Computed values

C₄H₆CuN₈ in P2₁/c / r2SCAN+rVV10 / effective electron mass in the b direction: 13 m_e / electron effective mass at 5° from the c axis: 24 m_e